Calculated properties

With PBEsol ΔSCF on r²SCAN+rVV10 geometries, we obtain for a surface Cu atom (bonded to O; 2.8 Å below the adsorbate-free surface's top heavy atom) beside reacted Si2Cl6 (split into Cl4Si2 (on Cu and O) and 2 × Cl (on Cu)) on bare, unpassivated (111) Cu$_{2}$O (adsorbed at a surface density of 0.81 × 10¹⁴ per cm²) (remark: its lab check passed, but had no case like this; another termination may be more stable; the surface is metastable, as it has a lower form; its calibration, in a metal, may not carry over; other products may be lower; less sure, as electrons probably drifted into a level that the hole pulls down; less sure for a transition metal in a compound) a Cu 2p3/2 binding energy (referenced to the vacuum level of the adsorbate-free surface, calibrated to one measured line) of 937.27 eV. With r²SCAN on r²SCAN+rVV10 geometries, we obtain for the adsorbed product of the step O-H* + SiH3(NiPr2) → O-SiH3* + HNiPr2 on α-quartz SiO2(0001) with 9.7 geminal silanols per nm² (coverage 0.70 per nm²) (remark: the product may have lower forms) an adsorbate-induced VL shift vs. the surface before adsorption of -0.13 eV. With r²SCAN+rVV10, we obtain for a bilayer of GaSe-type Ga2SSe (Se-Ga-Ga-S from the bottom) on GaS with its upper layer shifted 1/6 of the cell's long diagonal from AbbA AbbA stacking (sites lettered from the bottom, anions in capitals, strained to a common lattice, AbbA BccB is at 1/3) (remark: not checked against measurements) an energy difference ΔE from the AbbA BccB stacking order of 36.90 meV per unit cell, a perpendicular distance between facing atomic planes of neighbouring layers of 3.615 Å and an electrostatic potential difference (vacuum above minus vacuum below) of -225.8 mV. Calculations on a palladium substitutional on titanium ($\mathrm{Pd_{Ti}}$) in antiferrodistortive SrTiO$_{3}$ (charge -1, spin 1/2, about C1 symmetry, nucleus: O with 1 Ti at 1.88 Å, 1 Pd at 2.01 Å and 4 Sr at 2.67 to 2.86 Å, 2.01 Å from the atom with the most spin) with DFT-HSE06 (remark: some of the distortion may be the host's own) yield a ¹⁷O HFC principal value A$_{ii}$ (lowest in magnitude) of -17.9 MHz, a ¹⁷O principal hyperfine coupling constant (middle by magnitude) of -18.0 MHz, a ¹⁷O HFC principal value A$_{ii}$ (greatest in magnitude) of -28.2 MHz and a core-polarization contribution to the ¹⁷O isotropic hyperfine coupling constant of 2.20 MHz. With DFT-HSE06, we obtain for an interstitial hydrogen atom neighboring a gallium vacancy ($\mathrm{H_{i}}$–$\mathrm{V_{Ga}}$) in GaSb (most favourable atomic arrangement for each defect charge) (remark: not checked against measurements) a min eig(P$_{ij}$), elastic dipole tensor, q = -1, E$_{F}$ − E$_{VBM}$ = 0 (positive for expansion) of -7.8 eV, an elastic dipole tensor, middle principal component, q = -1, E$_{F}$ at VBM, positive if the defect expands the lattice of -2.3 eV and a most positive principal value of the elastic dipole tensor for charge state -1, Fermi level pinned at the VBM (positive for an expansive defect) of -1.9 eV. With PBEsol ΔSCF on HSE06 geometries, we obtain for an added N atom (bonded to 3 Si at 1.81 to 1.82 Å; 1.2 Å into the Si0.75Ge0.25 from the interface) at a Si dangling bond (backed by three Si, a centre of the Pb family) with N in place of the Si (charge 0; 1.2 Å into the Si0.75Ge0.25 from the interface) in a stack of SiO2 on Si0.75Ge0.25(110) strained to Si (remark: atoms' shifts narrowly missed their lab check; one small model of the interface) a N 1s line position on the binding-energy scale (Si$_{0.75}$Ge$_{0.25}$ VBM at zero, calibrated to one measured line) of 397.84 eV. Calculations on gaseous SnH3(OH) (name: trihydrido(hydroxo)tin) with G0W0@ωB97X-D3(BJ)//ωB97X-D3(BJ) (remark: not checked against measurements) yield a BE of occupied level 2 (levels counted from the highest, degeneracies grouped) of 11.8 eV, a BE of occupied level 3 (levels counted from the highest, degeneracies grouped) of 12.6 eV, a BE of occupied level 4 (levels counted from the highest, degeneracies grouped) of 12.7 eV, a BE of occupied level 5 (levels counted from the highest, degeneracies grouped) of 15.5 eV, a BE of occupied level 6 (levels counted from the highest, degeneracies grouped) of 17.9 eV and a BE of occupied level 7 (levels counted from the highest, degeneracies grouped) of 30.1 eV. Calculations on the reaction Pt(CH3)2(CO)2* → Pt(CH2)(CH3)(CO)2* + H* on Si-terminated PtSi(011) (axes b < a < c) precovered with 3.8 N(CH3)2 per nm² (supercell area of 1.58 nm²) with r²SCAN+rVV10//rev-vdW-DF2 (remark: the same calculation in rev-vdW-DF2 missed its lab check on clean surfaces' barriers) yield an E$_{a}$ from the adsorbed reactant of 1.37 eV, a transition-state energy referenced to the vapour-phase reactant of 0.17 eV and a ΔE$_{a}$,app (covered − clean), with gas-phase reference states of 1.20 eV. With HSE06 ΔSCF on r²SCAN+rVV10 geometries, we obtain for a C atom (in C4F5; bonded to 2 F and C) of reacted hexafluorobutadiene (split into C4F5 (on Mg and O) and F (on Mg)) on bare, unpassivated (100) MgO (adsorbed at a surface density of 0.71 × 10¹⁴ per cm²) (remark: not checked against measurements; other products may be lower; less sure, as electrons probably drifted into a level that the hole pulls down) a chemical shift ΔE$_{b}$ of the carbon 1s binding energy relative to carbon bonded to 2 fluorine atoms and to carbon in C$_{4}$F$_{6}$ vapour of -1.67 eV. With optB88-vdW//rev-vdW-DF2, we obtain for H loss from adsorbed Co(CH$_{2}$CHCH$_{2}$)(CO)$_{3}$ to give Co(CH$_{2}$CHCH)(CO)$_{3}$* and H* on the Co/Si termination of CoSi(100) after preadsorption of 6.4 Cl atoms nm⁻² (supercell area of 1.56 nm²) (remark: the same calculation in rev-vdW-DF2 missed its lab check on clean surfaces' barriers; the barrier may be too high, as the path starts above the reactants' lowest state; the surface itself rearranges; the layer rearranges into a higher form than its reference, and a lower one may exist; any barrier to entering the layer is left out) a transition-state energy referenced to the vapour-phase reactant of 0.05 eV. With r²SCAN ΔSCF on HSE06 geometries, we obtain for an O atom (bonded to 4 In at 2.08 to 2.31 Å; 2.1 Å from the defect's centre; 3.2 Å into the amorphous In2O3 from the interface) at an O vacancy (charge +2; 1.3 Å into the amorphous In2O3 from the interface) in a stack of bilayer of a-HfO$_{2}$ on top of a-In$_{2}$O$_{3}$ (remark: atoms' shifts narrowly missed their lab check; one small model of the interface; includes a wider rearrangement of the stack) an O 1s CLS vs. the same atom with the defect absent of 1.04 eV. Calculations on rutile TiO2 with 1 In for Ti and 1 interstitial H in 16 formula units (lowest arrangement found, stress-free, space group P1) with r²SCAN+rVV10 (remark: not checked against measurements; the rutile cell can't hold a distortion that may lower it) yield an effective coordination number of In of 6, a max. In displacement from ideal site of 0.01 Å, a max. O displacement from ideal site of 0.20 Å, an average H bond length of 0.979 Å, a d$_{min}$ of H bonds of 0.979 Å and an effective coordination number of H of 1.